Simulation summary

BaGe$_{7}$P$_{12}$(11$\bar{2}$0) slab (space group No. 148) by r²SCAN -> surface formation energy 0.71 J/m²
Sb$_{3}$AsTe$_{3}$(10$\bar{1}$4) slab (space group No. 160) by r²SCAN -> surface formation energy 0.28 J/m²
Ca2GaGeN (space group P21/m), (012) surface by r²SCAN -> surface formation energy 0.82 J/m²
Sb$_{2}$Se$_{2}$S (space group No. 166) by r²SCAN+rVV10 -> bulk modulus K 36 GPa